Ga2CdSiO6 (R3)
functional: DFT-PBEsol
mean electronic relative permittivity: 4.366
long-wavelength refractive index (mean over directions): 2.090
birefringence (extraordinary less ordinary index): -0.020

CdSb2 (Pna21)
functional: DFT-PBEsol
remark: doubtful
mean electronic relative permittivity: 14.59
long-wavelength refractive index (mean over directions): 3.820

Ca3WO6 (tricalcium tungstate) (C2/m), -3% uniaxial strain parallel to [100]
functional: AK13
mean electronic relative permittivity: 3.841
long-wavelength refractive index (mean over directions): 1.960

InKCs2Br4 (P2/m)
functional: DFT (LDA)
mean electronic relative permittivity: 3.176
long-wavelength refractive index (mean over directions): 1.782

RhK2O2F (P-3m1)
functional: DFT (LDA)
mean electronic relative permittivity: 5.193
long-wavelength refractive index (mean over directions): 2.279
birefringence (extraordinary less ordinary index): -0.753

HfSnSiGeO7 (P1)
functional: DFT-PBEsol
mean electronic relative permittivity: 4.314
long-wavelength refractive index (mean over directions): 2.077

SiO2 (silicon(IV) oxide) (Ibam)
functional: DFT-PBEsol
mean electronic relative permittivity: 2.423
long-wavelength refractive index (mean over directions): 1.556
experiment: SiO2 (amorphous): refractive index 1.46 (glass); SiO2 (α-quartz, P3121): electronic permittivity 2.4

HfZr2S6 (C2/m)
functional: r²SCAN+D3(BJ)-ATM
mean electronic relative permittivity: 8.897
long-wavelength refractive index (mean over directions): 2.983

InNa3I2Cl4 (P-1)
functional: DFT-PBEsol
mean electronic relative permittivity: 3.346
long-wavelength refractive index (mean over directions): 1.829

GaAlBaB2O7 (R3)
functional: DFT-PBEsol
mean electronic relative permittivity: 2.629
long-wavelength refractive index (mean over directions): 1.621
birefringence (extraordinary less ordinary index): -0.072

geikielite (MgTiO3) (R-3), -3.6% uniaxial strain along [1-100]
functional: N12
mean electronic relative permittivity: 4.670
long-wavelength refractive index (mean over directions): 2.161
experiment: unstrained MgTiO3 (geikielite (hexagonal), R-3): refractive index 2.19 (mean index)

zinc-blende cadmium(II) sulfide (F-43m)
functional: DFT (r2SCAN)
mean electronic relative permittivity: 5.496
long-wavelength refractive index (mean over directions): 2.344
birefringence (extraordinary less ordinary index): 0.000
experiment: electronic permittivity 5.27 (zincblende), refractive index 2.5 (hawleyite, at 589 nm); CdS (hexagonal, P63mc): size of the birefringence 0.023 (at 589 nm)

ordered In0.2Al0.8Sb (Imm2), +3% equibiaxial strain in (001), other strain components zero
functional: DFT-PBEsol
remark: doubtful
mean electronic relative permittivity: 13.88
long-wavelength refractive index (mean over directions): 3.725

WNa3O3F3 (R3), uniaxial [0001] strain of +2.4%, laterally clamped
functional: SOGGA11
mean electronic relative permittivity: 2.238
long-wavelength refractive index (mean over directions): 1.496
birefringence (extraordinary less ordinary index): -0.070

ZnTa2O6 (C2)
functional: DFT-PBEsol
mean electronic relative permittivity: 4.551
long-wavelength refractive index (mean over directions): 2.133

Bi2Sr2RbCs (P4mm)
functional: DFT-PBEsol
remark: doubtful
mean electronic relative permittivity: 7.148
mean lattice thermal conductivity at 300 K: 0.536 W/(m K)
lattice thermal conductivity across the c axis at 300 K: 0.628 W/(m K)
lattice thermal conductivity along the c axis at 300 K: 0.352 W/(m K)
mean lattice thermal conductivity at 300 K with a single isotope of each element: 0.537 W/(m K)
long-wavelength refractive index (mean over directions): 2.674

ZnBeSe2 (Pna21)
functional: DFT (r2SCAN)
mean electronic relative permittivity: 5.961
long-wavelength refractive index (mean over directions): 2.442

SnO2 (tin(IV) oxide) (Cc)
functional: r²SCAN+D3(BJ)
mean electronic relative permittivity: 2.761
long-wavelength refractive index (mean over directions): 1.662
experiment: SnO2 (P42/mnm): electronic permittivity 4.1 (approximate value); SnO2 (cassiterite, P42/mnm): refractive index 1.9968 (at 589 nm, anisotropic crystal)

zincblende magnesium telluride, +4.5% shear, axes [001] and [110]
functional: DFT-PBEsol
mean electronic relative permittivity: 5.666
long-wavelength refractive index (mean over directions): 2.380

SrAl2O4 (strontium monoaluminate) (C2)
functional: DFT (r2SCAN)
mean electronic relative permittivity: 2.752
long-wavelength refractive index (mean over directions): 1.659
experiment: SrAl2O4 (P21): refractive index 1.649 (at 589 nm, least principal value)

Fr2Na3BrCl4 (Cm)
functional: DFT (r2SCAN)
mean electronic relative permittivity: 2.505
long-wavelength refractive index (mean over directions): 1.583

CuY2LaO6 (Pm)
functional: r²SCAN+D3(BJ)
mean electronic relative permittivity: 5.255
long-wavelength refractive index (mean over directions): 2.292

In3GaAlP5 (Cm)
functional: DFT (r2SCAN)
mean electronic relative permittivity: 9.089
long-wavelength refractive index (mean over directions): 3.015

ordered Mg0.2Cd0.8S (R3m)
functional: DFT-PBEsol
remark: doubtful
mean electronic relative permittivity: 5.838
long-wavelength refractive index (mean over directions): 2.416

NaIn2ClBr2 (I4/mmm)
functional: DFT-PBEsol
mean electronic relative permittivity: 5.659
long-wavelength refractive index (mean over directions): 2.379

AuMgCsS2 (Cmme)
functional: DFT (r2SCAN)
mean electronic relative permittivity: 4.348
long-wavelength refractive index (mean over directions): 2.085

Zn2CdBe2Se5 (R3m)
functional: SOGGA11
mean electronic relative permittivity: 6.656
long-wavelength refractive index (mean over directions): 2.580

CaSr2Ba2O5 (Cm)
functional: DFT-PBEsol
mean electronic relative permittivity: 4.094
long-wavelength refractive index (mean over directions): 2.023

CaCu2GeSe4 (I-42m)
functional: DFT-PBEsol
remark: doubtful
mean electronic relative permittivity: 10.04
long-wavelength refractive index (mean over directions): 3.169

CuNaC2 (P4/mmm)
functional: DFT-PBEsol
remark: doubtful
mean electronic relative permittivity: 4.888
long-wavelength refractive index (mean over directions): 2.211

CsHS (cesium bisulfide) (P21/m)
functional: SOGGA
mean electronic relative permittivity: 2.880
long-wavelength refractive index (mean over directions): 1.697

Zn4SSe2Te (P-4m2)
functional: DFT-PBEsol
remark: doubtful
mean electronic relative permittivity: 7.634
long-wavelength refractive index (mean over directions): 2.763